Computed values

AlGaHfMoO8 (Cm), -2.4% biaxial strain in the (010) plane by DFT (PBEsol) → strain-induced change in total energy 16.29 meV per atom, average of the two in-plane principal stresses (tension taken as positive) -8.906 GPa
CoCu2 (I4/mmm), +1% biaxial strain in the (110) plane by DFT (PBEsol) → unit-cell parameter a 2.453 angstrom, c-axis length 11.14 angstrom, ρ_calc 9.219 g/cc, average nearest-neighbor distance 2.453 angstrom, smallest first-neighbour distance of cobalt 2.453 angstrom, d_max from Co to its first coordination shell 2.545 angstrom